We ran r²SCAN ΔSCF on r²SCAN+rVV10 geometries on an O atom (in O2Ru; bonded to Ru) of reacted RuO4 (split into O2Ru (on Si) and 2 × O (on Si)) on Si(100)-(2×1), with one F on each dimer atom (coverage 0.85 per nm²) (remark: not checked against measurements; other products may be lower; less sure, as electrons probably drifted into a level that the hole pulls down) and found that its core-level O 1s binding-energy shift (relative to O bonded to Ru in gaseous RuO4) is -2.83 eV and its final-state (screening) part of the O 1s shift (relative to O bonded to Ru in gaseous RuO4) is -3.42 eV.
We ran HSE06 ΔSCF on an O atom (bonded to 2 Si at 1.61 to 1.62 Å with an angle of 136°; 2.2 Å from the defect's centre; 2.2 Å into the amorphous SiO2 from the interface at the C face (000-1) of 4H-SiC) at an O vacancy (charge 0; 3.4 Å into the amorphous SiO2 from the interface at the C face (000-1) of 4H-SiC) in a stack of nitrogen-containing SiO2 on the ±(0001) surfaces of 4H-SiC (remark: atoms' shifts narrowly missed their lab check; one small model of the interface) and found that its core-level O 1s binding-energy shift (relative to the mean line inside the amorphous SiO2 without the defect) is -0.35 eV.
We ran HSE06 ΔSCF on r²SCAN geometries on an O atom (neighbours Ga at 1.87 Å (which has 4 O), Zn at 2.01 Å (5 O), In at 2.16 Å (5 O); 2.61 Å from the defect) at interstitial H (charge -1; as H on metal; nearest metals Zn at 1.6 Å, Ga at 1.8 Å, In at 2.8 Å, In at 3.1 Å and In at 3.3 Å) in non-crystalline In–Ga–Zn oxide with [In]:[Ga]:[Zn] = 2:1:2 (remark: not checked against measurements; a learned potential made the glass; usually not the lowest form at this charge; without the cell's charged background, about 0.2 eV higher per unit of positive charge) and found that its core-level O 1s binding-energy shift (relative to its element's mean in the defect-free film) is -0.87 eV.
We ran LAK ΔSCF on r²SCAN geometries on an O atom (neighbours Ga at 1.83 Å (which has 4 O), Ga at 1.93 Å (5 O), Ga at 1.94 Å (5 O)) in amorphous Ga-Zn oxide (Ga:Zn = 5:1) (defect-free, quenched sample 8) (remark: not checked against measurements; a learned potential made the glass) and found that its core-level O 1s binding-energy shift (relative to its element's mean in the defect-free film) is -0.31 eV.
We ran PBEsol ΔSCF on r²SCAN+rVV10 geometries on an O atom (bonded to C, and to Hf of the surface) of intact adsorbed acetic acid on hydroxylated (-111) surface of monoclinic HfO2 (2.3 terminal OH/nm², 2.3 bridging OH/nm², 2.3 H2O/nm²) (coverage 0.76 × 10¹⁴ cm⁻²) (remark: not checked against measurements; at best metastable, as a reacted form is lower) and found that its core-level O 1s binding-energy shift (relative to O bonded to C in gaseous AcOH) is -0.81 eV.
We ran LAK ΔSCF on r²SCAN geometries on an O atom (neighbours Ga at 1.85 Å (which has 4 O), Ga at 1.86 Å (4 O), Zn at 1.95 Å (4 O); 3.64 Å from the defect) at an O vacancy holding two H (charge 0; as two H on metals; the missing O was bonded to 1 Ga and 3 Zn; nearest metals Ga at 1.6 Å, Zn at 2.1 Å, Zn at 2.2 Å, Zn at 2.7 Å and Zn at 3.4 Å) in non-crystalline In–Ga–Zn oxide with [In]:[Ga]:[Zn] = 1:3:6 (remark: not checked against measurements; a learned potential made the glass) and found that its core-level O 1s binding-energy shift (relative to its element's mean in the defect-free film) is 0.39 eV.
We ran r²SCAN ΔSCF on an O atom (of a hydroxyl; neighbours Zn at 2.00 Å (which has 4 O), In at 2.14 Å (5 O), In at 2.15 Å (5 O); H at 0.980 Å; 0.98 Å from the defect) at an O vacancy with two H 3.6 and 3.9 Å away (charge +2; as one H on metal and a hydroxyl; the missing O was bonded to 1 In and 3 Zn; the metals nearest to the vacant site are Zn at 1.7 Å, Zn at 2.2 Å, Zn at 2.2 Å, In at 2.5 Å and Zn at 3.0 Å) in non-crystalline In–Ga–Zn oxide with [In]:[Ga]:[Zn] = 2:1:3 (remark: a learned potential made the glass; without the cell's charged background, about 0.2 eV higher per unit of positive charge) and found that its core-level O 1s binding-energy shift (relative to its element's mean in the defect-free film) is 1.99 eV.
When an O atom (bonded to 1 H at 0.96 Å, 1 Ga at 2.07 Å, 1 In at 2.21 Å and 1 Zn at 2.29 Å; bonded to the added H; 0.9 Å into the amorphous InGaZnO4 from the interface) at an O vacancy with added H (charge +3; 0.4 Å into the amorphous InGaZnO4 from the interface) in a stack of a-Al2O3 on a-InGaZnO4 is calculated with r²SCAN ΔSCF on HSE06 geometries (remark: atoms' shifts narrowly missed their lab check; one small model of the interface; includes a wider rearrangement of the stack; an unsure alignment; atoms move off their sites; the passivant doesn't stay bonded at the defect), the core-level O 1s binding-energy shift (relative to the same atom without the defect) is 2.61 eV.
We ran PBEsol ΔSCF on HSE06 geometries on an O atom (bonded to 3 Al at 1.76 to 1.81 Å; 3.2 Å from the defect's centre; 0.3 Å into the amorphous Al2O3 from the interface) at interstitial H (charge +1; 1.5 Å into the amorphous SiO2 from the interface) in a stack of a-Al2O3 on a-SiO2 (remark: atoms' shifts narrowly missed their lab check; one small model of the interface; includes a wider rearrangement of the stack; not converged with the cell's size) and found that its core-level O 1s binding-energy shift (relative to the mean line inside the amorphous Al2O3 without the defect) is 1.09 eV and its initial-state part of the O 1s shift (relative to the mean line inside the amorphous Al2O3 without the defect) is 0.82 eV.
We ran HSE06 ΔSCF on r²SCAN geometries on an O atom (neighbours Ga at 1.82 Å (which has 5 O), Zn at 1.91 Å (4 O), Zn at 1.93 Å (5 O)) in non-crystalline In–Ga–Zn oxide with [In]:[Ga]:[Zn] = 3:2:1 (pristine, quenched model 4) (remark: not checked against measurements; a learned potential made the glass) and found that its core-level O 1s binding-energy shift (relative to its element's mean in the defect-free film) is -0.13 eV.
When a Ni_{Al} center in rhombohedral LaAlO3 (charge +1, atom: O with 1 Ni at 1.88 Å, 1 Al at 1.98 Å and 4 La at 2.50 to 2.90 Å, 1.9 Å from the defect) is calculated with r²SCAN ΔSCF (remark: such values missed their lab check; less sure, as charge may have moved towards the hole), the core-level O 1s binding-energy shift (relative to the perfect crystal) is 0.18 eV and the final-state (screening) part of the O 1s shift (relative to the perfect crystal) is -0.70 eV.
We ran r²SCAN ΔSCF on r²SCAN+rVV10 geometries on an O atom (bonded to Mo; one of 2 alike) of intact adsorbed MoO2Cl2 on AlN(10-10), with one F on each top Al and one H on each top N (coverage 1.08 × 10¹⁴ cm⁻²) (remark: not checked against measurements) and found that its core-level O 1s binding-energy shift (relative to O bonded to Mo in gaseous MoO2Cl2) is -1.30 eV, its initial-state part of the O 1s shift (relative to O bonded to Mo in gaseous MoO2Cl2) is -0.25 eV and its final-state (screening) part of the O 1s shift (relative to O bonded to Mo in gaseous MoO2Cl2) is -1.05 eV.
When the O atom (of those within 4 Å) whose 1s level changes most at an O vacancy (charge 0) in non-crystalline In-Ga oxide of metal composition In:Ga = 3:1 is calculated with r²SCAN ΔSCF (remark: not checked against measurements; a learned potential made the glass; some sites may ionize in a larger cell; some sites aren't minima in HSE06; some sites include a lasting rearrangement of the glass), the core-level O 1s binding-energy shift (relative to its element's mean in the defect-free film, mean over the 3 sites where it's bonded to 3 In and 1 Ga) is 0.45 eV, the core-level O 1s binding-energy shift (relative to its element's mean in the defect-free film, mean over the 5 sites where it's bonded to 4 In) is 0.05 eV and the core-level O 1s binding-energy shift (relative to its element's mean in the defect-free film, mean over the 3 sites where it's bonded to 1 In and 2 Ga) is 0.15 eV.
When an O atom (neighbours In at 2.06 Å (which has 5 O), In at 2.11 Å (5 O), In at 2.15 Å (5 O)) in amorphous In-Ga-Zn oxide (In:Ga:Zn = 10:1:1) (defect-free, quenched sample 5) is calculated with HSE06 ΔSCF on r²SCAN geometries (remark: not checked against measurements; a learned potential made the glass), the core-level O 1s binding-energy shift (relative to its element's mean in the defect-free film) is -0.56 eV.
When an added O atom (bonded to 1 H at 0.96 Å and 2 Al at 1.84 to 2.05 Å; 0.7 Å into the amorphous Al2O3 from the interface) at an As dangling bond (backed by one Al, one Ga and one In) with added OH (charge -1; spin moment 1 μB; 0.1 Å into the In0.5Ga0.5As from the interface) in a stack of Al2O3 film on the As-terminated In0.5Ga0.5As(001) substrate is calculated with HSE06 ΔSCF (remark: atoms' shifts narrowly missed their lab check; one small model of the interface; the alloy is an ordered stand-in; the mean of any spin-split line; the passivant doesn't stay bonded at the defect; the defect has rebonded away from its first site), the core-level O 1s binding-energy shift (relative to the mean line inside the amorphous Al2O3 without the defect) is -0.39 eV.
We ran HSE06 ΔSCF on r²SCAN geometries on an O atom (neighbours Ga at 1.81 Å (which has 4 O), Ga at 1.85 Å (5 O), Ga at 1.96 Å (3 O); 2.5 Å from the defect) at an O vacancy (charge 0; the missing O was bonded to 2 Ga; nearest metals Ga at 1.4 Å, Ga at 1.6 Å, Ga at 2.7 Å, Ga at 3.6 Å and Ga at 3.6 Å) in amorphous Ga2O3 (a-Ga2O3) (remark: not checked against measurements; a learned potential made the glass) and found that its core-level O 1s binding-energy shift (relative to its element's mean in the defect-free film) is 0.39 eV.
When the (W_{In}–Mg_{In}) defect complex in bixbyite In2O3 (charge +2, on the In site with 6 O at 2.18 Å and the In site with 6 O at 2.13 to 2.23 Å, atom: O with 1 W at 1.85 Å and 2 In at 2.29 to 2.42 Å, 1.9 Å from the defect) is calculated with PBEsol ΔSCF on r²SCAN geometries (remark: such values missed their lab check), the core-level O 1s binding-energy shift (relative to the perfect crystal) is 1.45 eV.
When an O atom (bonded to 3 Zr at 2.01 to 2.19 Å; 2.5 Å from the defect's centre; 0.7 Å into the amorphous ZrO2 from the interface) at an O vacancy (charge 0; 1.9 Å into the amorphous ZrO2 from the interface) in a stack of a-ZrO2 on a-Al2O3 is calculated with r²SCAN ΔSCF on HSE06 geometries (remark: atoms' shifts narrowly missed their lab check; one small model of the interface), the core-level O 1s binding-energy shift (relative to the mean line inside the amorphous ZrO2 without the defect) is 0.00 eV.
When an O atom (in C5H9O2; bonded to C, and to Si of the surface; accepting an H bond from O) of reacted acetylacetone (enol) (turned into C5H9O2 (with H from the slab, on Si)) on α-cristobalite SiO2(101) (Si-H density 4.9 nm⁻²) (coverage 0.61 × 10¹⁴ cm⁻²) is calculated with HSE06 ΔSCF on r²SCAN+rVV10 geometries (remark: not checked against measurements; other products may be lower), the core-level O 1s binding-energy shift (relative to O bonded to C in gaseous Hacac) is 0.34 eV.
When an O atom (bonded to 1 Al at 1.71 Å and 2 Zn at 1.90 to 1.93 Å; 4.3 Å from the defect's centre; 0.1 Å into the amorphous Al2O3 from the interface) at an O vacancy with 2 N in place of 2 O beside it (charge 0; 1.3 Å into the amorphous Al2O3 from the interface) in a stack of amorphous Al2O3 on amorphous InGaZn4O7 is calculated with PBEsol ΔSCF on HSE06 geometries (remark: atoms' shifts narrowly missed their lab check; one small model of the interface; includes a wider rearrangement of the stack; atoms move off their sites), the core-level O 1s binding-energy shift (relative to the mean line inside the amorphous Al2O3 without the defect) is -1.00 eV, the initial-state part of the O 1s shift (relative to the mean line inside the amorphous Al2O3 without the defect) is -0.38 eV and the final-state (screening) part of the O 1s shift (relative to the mean line inside the amorphous Al2O3 without the defect) is -0.62 eV.
When an O atom (bonded to C, and to Ti of the surface; accepting an H bond from O) of intact adsorbed hexafluoroacetylacetone (enol) on fully NH-covered TiN(111), with NH on the N sites that continue the bulk lattice (coverage 1.08 × 10¹⁴ cm⁻²) is calculated with PBEsol ΔSCF on r²SCAN+rVV10 geometries (remark: not checked against measurements; an idealized termination; a bond of the surface opens), the core-level O 1s binding-energy shift (relative to O bonded to C in gaseous Hhfac, after adding the adsorbate-free surface's work function) is -4.73 eV.
We ran r²SCAN ΔSCF on HSE06 geometries on an O atom (bonded to 1 Zn at 1.95 Å and 2 In at 2.05 to 2.19 Å; 2.8 Å from the defect's centre; 6.5 Å into the amorphous In3GaZn2O8 from the other interface) at Al on In's site with added H (charge +1; 6.9 Å into the amorphous In3GaZn2O8 from the interface) in a stack of a-Al2O3 on a-In3GaZn2O8 (remark: atoms' shifts narrowly missed their lab check; one small model of the interface) and found that its core-level O 1s binding-energy shift (relative to the mean line inside the amorphous In3GaZn2O8 without the defect) is 0.18 eV.
We ran HSE06 ΔSCF on r²SCAN geometries on an O atom (neighbours Zn at 1.97 Å (which has 4 O), In at 2.10 Å (5 O), Zn at 2.10 Å (4 O), In at 2.33 Å (6 O); 1.61 Å from the defect) at an O vacancy (charge +2; the missing O was bonded to 1 In and 2 Zn; nearest metals Zn at 2.0 Å, Zn at 2.1 Å, In at 2.3 Å, Zn at 3.2 Å and In at 3.6 Å) in non-crystalline In-Zn oxide of metal composition In:Zn = 5:1 (remark: not checked against measurements; a learned potential made the glass; without the cell's charged background, about 0.2 eV higher per unit of positive charge) and found that its core-level O 1s binding-energy shift (relative to its element's mean in the defect-free film) is 0.37 eV.
We ran r²SCAN ΔSCF on HSE06 geometries on an O atom (bonded to 3 Hf at 2.04 to 2.31 Å; 5.0 Å from the defect's centre; 4.2 Å into the amorphous HfO2 from the interface) at an O vacancy (charge 0; 0.4 Å into the amorphous HfO2 from the interface) in a stack of a-HfO2 on a-In3GaZn2O8 (remark: atoms' shifts narrowly missed their lab check; one small model of the interface) and found that its core-level O 1s binding-energy shift (relative to the same atom without the defect) is 0.05 eV.
We ran RPBE ΔSCF on r²SCAN+rVV10 geometries on an O atom (bonded to C and Si; one of 2 alike) of intact adsorbed Si(OEt)4 on Mo(110), with half a layer of O in threefold hollows (2×1) (coverage 0.89 per nm²) (remark: not checked against measurements; at best metastable, as a reacted form is lower; the hole is probably overscreened in this small cell) and found that its core-level O 1s binding-energy shift (relative to O bonded to C and Si in gaseous Si(OEt)4, after adding the adsorbate-free surface's work function) is 0.16 eV.
When a hydroxyl's O at interstitial H (charge +1) in non-crystalline In-Ga oxide of metal composition In:Ga = 1:2 is calculated with r²SCAN ΔSCF (remark: a learned potential made the glass; without the cell's charged background, about 0.2 eV higher per unit of positive charge; some sites aren't minima in HSE06; some sites include a lasting rearrangement of the glass), the core-level O 1s binding-energy shift (relative to its element's mean in the defect-free film, mean over 32 sites) is 1.31 eV, the core-level O 1s binding-energy shift (relative to its element's mean in the defect-free film, lowest of 32 sites) is 0.61 eV, the core-level O 1s binding-energy shift (relative to its element's mean in the defect-free film, highest of 32 sites) is 2.40 eV, the core-level O 1s binding-energy shift (relative to its element's mean in the defect-free film, mean over the 7 sites where it's bonded to 2 Ga) is 1.60 eV, the core-level O 1s binding-energy shift (relative to its element's mean in the defect-free film, mean over the 7 sites where it's bonded to 2 In and 1 Ga) is 1.22 eV and the core-level O 1s binding-energy shift (relative to its element's mean in the defect-free film, mean over the 10 sites where it's bonded to 1 In and 1 Ga) is 1.30 eV.
We ran r²SCAN ΔSCF on an O atom (of a hydroxyl; neighbours Zn at 1.97 Å (which has 4 O), Zn at 2.13 Å (4 O), In at 2.30 Å (5 O); H at 1.006 Å; 1.01 Å from the defect) at interstitial H (charge -1; as a hydroxyl; nearest metals Zn at 2.3 Å, Zn at 2.3 Å, Zn at 2.5 Å, Zn at 2.5 Å and In at 2.6 Å) in non-crystalline In-Zn oxide of metal composition In:Zn = 1:5 (remark: a learned potential made the glass; it may ionize in a larger cell; metals trap two of the electrons, and in HSE06 such forms are almost never as stable as charge +1; without the cell's charged background, about 0.2 eV higher per unit of positive charge) and found that its core-level O 1s binding-energy shift (relative to its element's mean in the defect-free film) is 1.41 eV.
We ran r²SCAN ΔSCF on an O atom (bonded to 3 Zr at 2.15 to 2.46 Å and 1 Pt at 2.16 Å; 2.2 Å into the amorphous ZrO2 from the electrode's outer plane) in a stack of amorphous ZrO2 film between (111)-oriented platinum electrodes (remark: atoms' shifts narrowly missed their lab check; one small model of the interface; the shift's zero is unsure by a few tenths of an eV) and found that its core-level O 1s binding-energy shift (relative to the mean line 3 to 5.5 Å from the metal in the amorphous ZrO2) is 0.36 eV.
We ran LAK ΔSCF on r²SCAN geometries on an O atom (neighbours Ga at 1.79 Å (which has 4 O), In at 2.01 Å (5 O), Zn at 2.03 Å (5 O); 2.15 Å from the defect) at an O vacancy holding one H (charge +1; as H on metal; the missing O was bonded to 2 In and 2 Ga; nearest metals In at 2.1 Å, Ga at 2.2 Å, Ga at 2.4 Å, In at 2.5 Å and Zn at 2.9 Å) in non-crystalline In–Ga–Zn oxide with [In]:[Ga]:[Zn] = 2:3:1 (remark: not checked against measurements; a learned potential made the glass; without the cell's charged background, about 0.2 eV higher per unit of positive charge) and found that its core-level O 1s binding-energy shift (relative to its element's mean in the defect-free film) is -0.44 eV.
We ran HSE06 ΔSCF on r²SCAN geometries on the (H_{i}–Va_{O}) defect complex in α-quartz GeO2 (space group P3121) (charge -1, atom: O with 2 Ge at 1.73 to 1.83 Å, 2.8 Å from the defect) (remark: such values missed their lab check) and found that its core-level O 1s binding-energy shift (relative to the perfect crystal) is -1.40 eV.
When an O atom (in C6H18N3O3Ti; bonded to 2 O) of the adsorbed product of the step O-Ti(NMe2)3* + O3 → O-Ti(NMe2)2(NMeCH2-OOOH)* (earlier: Ti(NMe2)4 binds at O-H and loses NMe2 as HNMe2) on hydroxylated (001) face of anatase-phase TiO2 bearing 4.7 terminal OH groups per square nanometer (coverage 0.78 × 10¹⁴ cm⁻²) is calculated with HSE06 ΔSCF on r²SCAN+rVV10 geometries (remark: not checked against measurements; the real surface's full reconstruction is left out; the product may have lower forms; less sure, as electrons probably drifted into a level that the hole pulls down), the core-level O 1s binding-energy shift (relative to O bonded to 2 O in gaseous O3) is -7.06 eV.
When an O atom (neighbours Ga at 1.85 Å (which has 4 O), Zn at 1.92 Å (4 O), In at 2.06 Å (4 O); 3.04 Å from the defect) at an O vacancy holding one H (charge +1; as H on metal; the missing O was bonded to 1 In, 1 Ga and 1 Zn; nearest metals Zn at 2.0 Å, Ga at 2.0 Å, In at 2.9 Å, Ga at 3.1 Å and Ga at 3.2 Å) in non-crystalline In–Ga–Zn oxide with [In]:[Ga]:[Zn] = 1:2:1 is calculated with LAK ΔSCF on r²SCAN geometries (remark: not checked against measurements; a learned potential made the glass; without the cell's charged background, about 0.2 eV higher per unit of positive charge), the core-level O 1s binding-energy shift (relative to its element's mean in the defect-free film) is 0.62 eV.